First-principles data

Formula  System  Method  Remark  Result
AlH(CH3) adsorbed on the Al-terminated (110) face of Al3Ti after preadsorption of 3.6 CH3CH(CH3)O species per nm²  cell cross-section 1.4 nm^2  rev-vdW-DF2  the layer rearranges into a higher form than its reference, and a lower one may exist  q_Bader(ads) -0.17 e; work-function difference between the surface with and without the adsorbate 0.20 eV; maximum harmonic vibrational wavenumber of the adsorbate 2991 1/cm
phosphosilicate glass with one P to eight Si (modelled as Si32P4O74)  reaction P=O + H2 → P(H)-OH of one molecule with one P=O bond, at one 1.46 Å bond picked for a low transition state, with the attacked P bonded to 4 O, and the double bond's O to 1 P  PBE0-D3(BJ) on r²SCAN+rVV10 geometries  not checked against measurements; the glass is a bond-switching model  relative energy ΔE of the reactant complex (free gas + empty glass = 0) -0.05 eV